DFT results

Crystal, Space group, System, Functional, Remark, Result, experimental value
rhombohedral InCuSTe, #160, -, vdW-DF-cx, -, "near-Fermi-level density of states (DOS, window half-width ≈ 0.2 eV) 0.282 states/eV per atom; average electron speed at the Fermi level 3.488 10⁵ m/s", -
cubic platinum (Pt), #225, "(001) surface plane, 15.6 Å thick film", PBEsol, -, E_vac − EF 5.79 eV, Pt (Fm-3m): work function = 5.4 eV
trigonal ZnCdMg2O4, #156, -, MACE-MPA-0 (machine-learned potential), -, minimum optical phonon frequency ω_min at the Γ point (imaginary modes negative) 53.53 cm⁻¹, -
Pb4GeSeTe4, R3m, "(11-20) surface, 8.8 Å film", PBEsol, -, surface energy γ 0.30 J/m², -
rhombohedral In3Au2Sb, #160, -, PBE, -, "near-Fermi-level density of states (DOS, window half-width ≈ 0.4 eV) 0.359 states/eV per atom", -
monoclinic Ga2RbCsS4(100) surface, #5, 10.6 Å thick film, PBE, -, surface energy γ 0.18 J/m², -
cubic BaZrO3, Pm-3m, "V substituting for Zr, 1 in 8", LAK, -, total magnetic moment per cell 1 Bohr magnetons; largest atomic spin magnetic moment 1.029 Bohr magnetons, -
bcc elemental iron, #229, -, PBEsol, -, "near-Fermi-level density of states (DOS, window half-width ≈ 0.2 eV) 0.978 states/eV per atom; average electron speed at the Fermi level 3.934 10⁵ m/s; spin polarisation in the vicinity of the Fermi level 45.64 %; largest atomic spin magnetic moment 2.179 Bohr magnetons", "ordered moment = 2.18 μB (for Fe, net of 3d and 4s parts, neutron diffraction)"
orthorhombic CuAl2(110) surface, #47, 8.7 Å thick film, EAM (force field), -, surface energy γ 1.16 J/m², -
tetragonal NiCo2Si6, #139, -, r2SCAN+rVV10, -, "near-Fermi-level density of states (DOS, window half-width ≈ 0.2 eV) 0.215 states/eV per atom", -
monoclinic Al2NiCo(001) surface, #4, 4.6 Å thick film, r2SCAN, -, surface energy γ 2.10 J/m², -
orthorhombic ZnHg2S3, #44, -, PBEsol, doubtful: it includes the strain energy of another functional's geometry, formation energy from the elements -0.37 eV per atom, -